First-principles data

* Cu3Sn (P63/mmc, no. 194), Sn-site Zn (Zn_Sn), 1/6 substitution: r2SCAN+SOC density of states within about 0.4 eV of the Fermi energy 0.274 states/eV per atom
* As2SeS2 (Cm, no. 8): PET-MAD-S 1.6+D3(BJ) (machine-learned potential) K_0 23 GPa
* GaAlN2 (P3m1), (11-20) surface, 9.4 Å film: DFT (PBEsol) electron affinity χ 3.54 eV
* GeBiSbTe4 (R3m, no. 160), nanosheet, N = 2 layers: DFT (LDA) (remark: doubtful) E_vac − E_VBM 4.99 eV
* Mn3Sn (P63/mmc), (0001) surface, 8.5 Å film: DFT (PBEsol) average nearest-neighbor distance ⟨d_NN⟩ 2.515 Å, film thickness measured between the outermost atomic centers 6.923 Å, minimum distance between any two atoms 2.422 Å
* ZrPtSi2 (Pmc21, no. 26), (010) slab, 13.9 Å slab: DFT (PBE) density of states within about 0.2 eV of the Fermi energy 0.656 states/eV per atom
* Ru3Rh (Imm2, no. 44): DFT (PBE) mass density 12.20 g cm⁻³, average nearest-neighbor distance ⟨d_NN⟩ 2.653 Å, cell length a 2.721 Å, lattice constant b 8.612 Å, lattice constant c 4.717 Å, mean separation ⟨d⟩ between ruthenium and its 12 closest neighbors 2.693 Å
* Ge3Si (P63mc), (10-10) surface, 3.5 Å film, hydrogen-capped: DFT (LDA) E_vac − E_VBM 5.04 eV
* NbWS2Te2 (Cm, no. 8), nanosheet, N = 2 layers: r2SCAN+D3(BJ) average nearest-neighbor distance ⟨d_NN⟩ 2.525 Å, height difference Δz between the highest and lowest atoms 9.836 Å, mean spacing of neighbouring layers 6.452 Å
* SnSi2CGe2 (Imm2, no. 44), (100) slab, 7.5 Å slab: DFT (LDA) (remark: doubtful) density of states within about 0.2 eV of the Fermi energy 0.220 states/eV per atom
* tetragonal SiS2 (I-42d), (110) surface, 5.7 Å film: DFT (LDA) computed E_gap 2.04 eV
* ZrTiSi2 (Pmn21, no. 31), (100) slab, 3.7 Å slab: DFT (LDA) density of states within about 0.2 eV of the Fermi energy 0.779 states/eV per atom
* Ti2SiGe (P2/m, no. 10), neutral Si-on-Ge antisite defect (Si_Ge), 24-atom host supercell: DFT (PBE) density of states within about 0.4 eV of the Fermi energy 0.661 states/eV per atom
* LaYB4C4 (P4/m, no. 83): PET-MAD-S 1.6 (machine-learned potential) K_0 153 GPa
* In3PAsSb (Cm, no. 8), (010) slab, 6.5 Å slab: DFT (r2SCAN) E_vac − E_VBM 5.10 eV
* CoCuAl (F-43m, no. 216), (110) slab, 5.9 Å slab: DFT (PBE) (remark: doubtful) average nearest-neighbor distance ⟨d_NN⟩ 2.365 Å, film thickness measured between the outermost atomic centers 4.613 Å, minimum distance between any two atoms 2.276 Å
* delta-Al3Ni2 (P-3m1), neutral Ni vacancy, 30-atom cell: DFT (PBE) mean outward displacement of first-shell atoms from the defect site -0.005 Å, maximum displacement of a host atom from its unrelaxed position 0.080 Å
* alpha-LiAlO2, (11-20) slab, 7.1 Å slab: HSE06@PBE computed smallest direct gap 4.897 eV
* rutile-type CaBr2 (P42/mnm, no. 136): MACE-MPA-0 (machine-learned potential) E_form -2.21 eV atom⁻¹; vs experimental value: CaBr2 (Pnnm): formation enthalpy = -2.359 eV/atom
* Zn5S2Te3 (R3m, no. 160): Stillinger-Weber (force field) lowest Γ-point phonon frequency excluding acoustic modes (imaginary reported as negative) 40.30 cm-1
* hcp Hf (P63/mmc), (10-10) surface, 16.6 Å film: DFT (PBE) density of states within about 0.2 eV of the Fermi energy 1.089 states/eV per atom
* TiSi3O8 (Immm, no. 71), O-site As (As_O) (site 2 of 3), 1/24 substitution: SevenNet-l3i5+D3(BJ) (machine-learned potential) substitutional energy 9.35 eV
* SbAs (R3m, no. 160), neutral Sb monovacancy (V_Sb), supercell size: 32 atoms, chemical potential limit: As-rich: DFT (r2SCAN) formation energy 1.44 eV
* ZrNbN2 (P-6m2, no. 187), (11-20) slab, 9.2 Å slab: DFT (LDA) work function φ 4.03 eV
* BiVC2 (P3m1, no. 156), nanosheet, 1 ML: PET-OMat-S (machine-learned potential) (remark: doubtful: it includes the strain energy of another functional's geometry) E_form 0.81 eV atom⁻¹
* Ti2NbCN2 (P-3m1, no. 164): DFT (PBE) density of states within about 0.2 eV of the Fermi energy 0.373 states/eV per atom
* HgPbSTe (R3m, no. 160): PET-MAD-S 1.6 (machine-learned potential) E_form -0.32 eV atom⁻¹
* Sn2S3Se (Pmc21, no. 26), nanosheet, N = 2 layers: DFT (LDA) computed E_gap 0.71 eV
* Rb2PdTe2 (Immm, no. 71): rev-vdW-DF2 (remark: doubtful: it includes the strain energy of another functional's geometry) E_form -0.75 eV atom⁻¹
* C54-TiSi2, (010) slab, 6.2 Å slab: AM05 work function φ 4.51 eV; vs experimental value: TiSi2 (Fddd): work function = 3.95 eV
* ferroelectric LiTaO3 (R3c), Zr substituting for Ta, 1 in 8: DFT (PBE) cell length a 5.209 Å, lattice constant c 14.02 Å, average distance from the impurity site to the 6 nearest atoms 2.096 Å, relative change in mean atomic volume 1.306 %
* Mg3ZnO4 (Pm-3m, no. 221): DFT (PBE) shear modulus (VRH average) 103.3 GPa, modulus of elasticity (Hill average) 253.8 GPa, maximum zone-centre phonon frequency ω_max of the modelled cell 505.6 cm-1, E_mix (ref. ZnO and MgO, both Fm-3m) -3.771 meV/atom, Poisson's ratio (Voigt–Reuss–Hill average) 0.228, speed of sound (longitudinal, polycrystalline) 8.254 km s⁻¹